DFT results

BrCdCl₅IrRb [P1, #1] | PBEsol | mean electronic relative permittivity 3.322 | long-wavelength refractive index (mean over directions) 1.823
Cl₅Cs₂GeI [I4mm, #107], biaxially strained by +0.75% in the (110) plane | PBEsol (remark: doubtful) | mean electronic relative permittivity 3.394 | long-wavelength refractive index (mean over directions) 1.842
ZnTlAlS4 [I-4] | PBEsol (remark: doubtful) | mean electronic relative permittivity 7.374 | mean lattice thermal conductivity at 300 K 6.338 W/(m K) | lattice thermal conductivity across the c axis at 300 K 6.396 W/(m K) | lattice thermal conductivity along the c axis at 300 K 6.222 W/(m K) | mean lattice thermal conductivity at 300 K with a single isotope of each element 6.462 W/(m K) | long-wavelength refractive index (mean over directions) 2.716
BHg₂LiSe₄ [I4̄, #82], +3% (001) biaxial strain, out-of-plane dimension fixed | r2SCAN+D3(BJ)-ATM (remark: doubtful) | mean electronic relative permittivity 8.915 | long-wavelength refractive index (mean over directions) 2.986
Cs₂I₅STa [I4mm, #107] | PBEsol (remark: doubtful) | mean electronic relative permittivity 5.019 | long-wavelength refractive index (mean over directions) 2.240
BiGaO₃ [Pcca, #54], +2.4% axial strain in the [001] direction | PBEsol | mean electronic relative permittivity 5.274 | long-wavelength refractive index (mean over directions) 2.296
CdO₆SeSn [P312, #149] | PBEsol (remark: doubtful) | mean electronic relative permittivity 4.580 | long-wavelength refractive index (mean over directions) 2.140
Al₂CO [P4̄m2, #115] | PBEsol (remark: doubtful) | mean electronic relative permittivity 5.676 | long-wavelength refractive index (mean over directions) 2.382; vs measured: Al2CO (hexagonal, P63mc): refractive index 2.16 (at 589 nm, along c)